First-principles data

Formula & System & Theory & Remark & Result \\
\hline
a-InGaZnO (In:Ga:Zn = 5:1:6) & O atom (neighbours Zn at 1.98 Å (which has 3 O), Zn at 1.99 Å (4 O), Zn at 2.02 Å (4 O), In at 2.30 Å (6 O); 2.33 Å from the defect) at an O vacancy holding one H (charge +1; as H on metal; the missing O was bonded to 4 Zn; nearest metals Zn at 1.9 Å, Zn at 1.9 Å, Zn at 1.9 Å, Zn at 2.2 Å and Ga at 3.4 Å) & LAK on r²SCAN geometries & such values missed their lab check; a learned potential made the glass & quadrupole coupling C_Q of ¹⁷O -2.21 MHz; field-gradient asymmetry η 0.60 \\
a-InGaZnO (In:Ga:Zn = 1:3:6) & O atom (bonded to 1 Ga and 2 Zn; 3.07 Å from the defect) at interstitial H (charge -1; as H on metal; nearest metals Zn at 1.6 Å, Zn at 1.7 Å, Zn at 2.8 Å, Zn at 2.8 Å and Ga at 2.9 Å) & HSE06 on r²SCAN geometries & such values missed their lab check; a learned potential made the glass; usually not the lowest form at this charge; includes a lasting rearrangement of the glass & quadrupole coupling C_Q of ¹⁷O 4.64 MHz \\
a-InGaZnO (In:Ga:Zn = 1:4:1) & O atom (bonded to 1 In, 1 Ga and 1 Zn; 2.83 Å from the defect) at an O vacancy (charge 0; the missing O was bonded to 1 In and 2 Ga; nearest metals Ga at 1.8 Å, In at 1.8 Å, Ga at 2.6 Å, Ga at 3.3 Å and Ga at 3.3 Å) & LAK on r²SCAN geometries & such values missed their lab check; a learned potential made the glass & quadrupole coupling C_Q of ¹⁷O 5.30 MHz \\
amorphous indium gallium oxide with an atomic In:Ga ratio of 3:1 & O atom (neighbours Ga at 1.86 Å (which has 3 O), In at 2.13 Å (5 O), In at 2.21 Å (5 O); 1.88 Å from the defect) at an O vacancy with one H 3.6 Å away (charge -1; as H on metal; the missing O was bonded to 3 In and 1 Ga; the metals nearest to the vacant site are Ga at 1.3 Å, In at 1.7 Å, In at 2.6 Å, In at 2.6 Å and In at 3.7 Å) & HSE06 on r²SCAN geometries & such values missed their lab check; a learned potential made the glass; metals trap two of the electrons, and in HSE06 such forms are almost never as stable as charge +1; the sign means little, as η is near 1 & quadrupole coupling C_Q of ¹⁷O 4.14 MHz; field-gradient asymmetry η 0.89 \\
amorphous indium gallium oxide with an atomic In:Ga ratio of 1:5 & O atom (bonded to 1 In and 2 Ga; to 2 In and 1 Ga without the defect; 2.70 Å from the defect) at interstitial H (charge -1; as H on metal; nearest metals In at 1.8 Å, Ga at 2.5 Å, Ga at 2.7 Å, Ga at 2.9 Å and Ga at 3.0 Å) & r2SCAN & such values missed their lab check; a learned potential made the glass; usually not the lowest form at this charge & quadrupole coupling C_Q of ¹⁷O 3.47 MHz; field-gradient asymmetry η 0.51 \\
amorphous gallium zinc oxide with an atomic Ga:Zn ratio of 2:1 & O atom (bonded to 2 Ga and 1 Zn; 3.09 Å from the defect) at an O vacancy (charge +2; the missing O was bonded to 2 Ga and 1 Zn; nearest metals Ga at 2.3 Å, Zn at 2.3 Å, Ga at 2.4 Å, Ga at 3.1 Å and Ga at 3.4 Å) & HSE06 on r²SCAN geometries & such values missed their lab check; a learned potential made the glass & quadrupole coupling C_Q of ¹⁷O -5.80 MHz \\
amorphous In-Ga oxide (In:Ga = 1:1) & O atom (of a hydroxyl; neighbours Ga at 2.09 Å (which has 4 O), In at 2.40 Å (6 O), In at 2.40 Å (6 O); H at 0.973 Å; 0.97 Å from the defect) at interstitial H (charge -1; as a hydroxyl; nearest metals Ga at 2.6 Å, In at 2.6 Å, In at 2.6 Å, Ga at 3.1 Å and In at 3.2 Å) & r2SCAN & such values missed their lab check; a learned potential made the glass; it may ionize in a larger cell; metals trap two of the electrons, and in HSE06 such forms are almost never as stable as charge +1; includes a lasting rearrangement of the glass & quadrupole coupling C_Q of ¹⁷O -6.14 MHz; field-gradient asymmetry η 0.15 \\
amorphous gallium zinc oxide with an atomic Ga:Zn ratio of 1:5 & O atom (bonded to 4 Zn at 1.94 to 2.06 Å) (the lower in coupling of 2 such), defect-free, quenched sample 4 & r2SCAN & such values missed their lab check; a learned potential made the glass; the sign means little, as η is near 1 & quadrupole coupling C_Q of ¹⁷O -2.93 MHz; field-gradient asymmetry η 0.95 \\